Compound, Case, Theory, Remark, Harmonic vibrational frequency [cm⁻¹]
"SiO2(101) (α-cristobalite, 4.9 NH2/nm²)", "gain peak (mostly the antisymmetric N-H stretch of hydrogen-bonded NH2 bonded to Si) in the infrared difference spectrum (after less before, reacting groups only, field normal to the surface, 20 cm-1 line width) of the step N-H* + Hf(NEtMe)4 → N-Hf(NEtMe)3* + HNEtMe, 1.6 nm² cell", r2SCAN+rVV10, such values missed their lab check in r2SCAN+rVV10; one of several forms of this termination; the product may have lower forms, 3522
Si(001)-(2×1):H surface (termination intact outside the sites involved), "band of the bend of GeH bonded to Ge and two Si (the lower in wavenumber of 2 such; one mode per cell) at the reacting site after the step H2O(g) → OH* + H* (at the two atoms of one dimer (bare Ge and bare Ge)), 2.4 nm² cell", rev-vdW-DF2, the product may have lower forms, 506